First-principles data

Within ωB97X-D3(BJ), gaseous OsCl (name: osmium monochloride) is found to have a ZPE of 0.026 eV and a vibrational frequency (harmonic) of 420 1/cm. gaseous SeOBr2⁺ (doublet, cation of: dibromooxoselenium) was studied in ωB97X-D3(BJ), where its ZPE equals 0.112 eV. Within ωB97X-D3(BJ), gaseous GaMe2(NC4H8) (name: dimethyl(pyrrolidino)gallium) is found to have a ZPE of 5.220 eV. Within ωB97X-D3(BJ), gaseous RuCpH(CO)⁺ (doublet, cation of: carbonyl(cyclopentadienyl)hydridoruthenium) is found to have a ZPE of 2.779 eV. gaseous AlH2Br (name: bromodihydridoaluminium) was studied in ωB97X-D3(BJ), where its ZPE equals 0.391 eV. Within ωB97X-D3(BJ), gaseous SnBrI (name: bromoiodotin) is found to have a ZPE of 0.034 eV. Within ωB97X-D3(BJ), gaseous MeSH (name: methanethiol) is found to have a ZPE of 1.267 eV, a min. harmonic vib. freq. of 245 1/cm and a maximum harmonic wavenumber ν̃_max of 3171 1/cm. Within ωB97X-D3(BJ), gaseous Cu(dmap)2⁻ (singlet, rearranged, anion of: bis(1-dimethylamino-2-propoxo)copper) is found to have a ZPE of 9.330 eV. Within ωB97X-D3(BJ), gaseous SnCl4(NMe3)⁻ (doublet, anion of: tetrachloro(trimethylamine)tin) is found to have a ZPE of 3.458 eV. gaseous MoSF3⁻ (triplet, anion of: trifluorosulfidomolybdenum) was studied in ωB97X-D3(BJ), where its ZPE equals 0.184 eV, its min. harmonic vib. freq. equals 74 1/cm and its maximum harmonic wavenumber ν̃_max equals 608 1/cm. Within ωB97X-D3(BJ), gaseous C2H3F⁺ (doublet, cation of: fluoroethylene) is found to have a ZPE of 1.185 eV, a min. harmonic vib. freq. of 407 1/cm and a maximum harmonic wavenumber ν̃_max of 3284 1/cm. Within ωB97X-D3(BJ), gaseous Ga(iPr)3⁺ (doublet, cation of: triisopropylgallium) is found to have a ZPE of 7.603 eV. gaseous GaMe2Ph⁻ (doublet, anion of: dimethyl(phenyl)gallium) was studied in ωB97X-D3(BJ), where its ZPE equals 4.365 eV. Within ωB97X-D3(BJ), gaseous ReCl⁻ (sextet, anion of: rhenium monochloride) is found to have a ZPE of 0.014 eV and a vibrational frequency (harmonic) of 227 1/cm. gaseous Hf(EtCp)⁻ (triplet, anion of: (ethylcyclopentadienyl)hafnium) was studied in ωB97X-D3(BJ) (remark: a ground state's spin is unsure), where its ZPE equals 3.765 eV. Within ωB97X-D3(BJ), gaseous Re(O)Me⁺ (quartet, cation of: methyloxorhenium) (remark: a ground state's spin is unsure) is found to have a ZPE of 1.018 eV, a min. harmonic vib. freq. of 113 1/cm and a maximum harmonic wavenumber ν̃_max of 3178 1/cm. Within ωB97X-D3(BJ), gaseous TaCl(OEt) (name: chloro(ethoxo)tantalum) (remark: a ground state's spin is unsure) is found to have a ZPE of 1.954 eV. gaseous Zn(CH2SiMe3)Cl⁻ (doublet, anion of: chloro(trimethylsilylmethyl)zinc) was studied in ωB97X-D3(BJ), where its ZPE equals 3.746 eV. Within ωB97X-D3(BJ), gaseous CH2=C=O⁺ (doublet, cation of: ketene) is found to have a ZPE of 0.859 eV, a min. harmonic vib. freq. of 417 1/cm and a maximum harmonic wavenumber ν̃_max of 3263 1/cm. Within ωB97X-D3(BJ), gaseous CS⁻ (doublet, anion of: carbon monosulfide) is found to have a ZPE of 0.065 eV and a vibrational frequency (harmonic) of 1050 1/cm. Within ωB97X-D3(BJ), gaseous Cu(acac)⁺ (doublet, cation of: (acetylacetonato)copper) is found to have a ZPE of 3.087 eV. gaseous Hf(EtCp)(NMe2)⁻ (doublet, anion of: (dimethylamido)(ethylcyclopentadienyl)hafnium) was studied in ωB97X-D3(BJ), where its ZPE equals 5.981 eV. gaseous InMe(OSiH3)⁻ (singlet, anion of: methyl(siloxo)indium) was studied in ωB97X-D3(BJ), where its ZPE equals 1.689 eV. Within ωB97X-D3(BJ), gaseous GeH3Me (name: methylgermane) is found to have a ZPE of 1.635 eV, a min. harmonic vib. freq. of 169 1/cm and a maximum harmonic wavenumber ν̃_max of 3163 1/cm.